First-principles data

| crystal | space group | theory | remark | energy of formation [eV per atom] |
|---|---|---|---|---|
| ZrVTi2Si4 | Pmm2 | SevenNet-l3i5 (machine-learned potential) | doubtful: it relaxed to a cell whose proportions differ from the given one's by over 8% | -0.50 |
| KBaZrNbO6 | F-43m | rSCAN | doubtful: it includes the strain energy of another functional's geometry | -3.21 |
| InRuSn4 | I4/mcm | PBE | - | -0.02 |
| Hf2ZrGe3N8 | P1 | r2SCAN+D3(BJ)-ATM | doubtful: it includes the strain energy of another functional's geometry | -0.82 |